Simulation summary

- KVBr₆ (F-43m): GW (G0W0@r2SCAN) calculated band gap 1.9 eV
- MgIn2Se4 (I-4): optPBE-vdW calculated band gap 1.2 eV
- La2S2HF (Pmma): HSE06 calculated band gap 3.1 eV
- Ac₂HfN₂Se₂ (I4/mmm): PBEsol calculated band gap 1.0 eV
- CaAuBi (P6₃mc): HSE06 calculated band gap 0.0 eV
- Cu₃AgIn₅ (I-4m2): SCAN calculated band gap 0.0 eV
- SrPtH₄ (Immm): HSE06 calculated band gap 2.5 eV
- Lu₂Br₅ (P2₁/m), +1.5% uniaxial strain parallel to [010]: HSE06+D3(BJ) calculated band gap 0.0 eV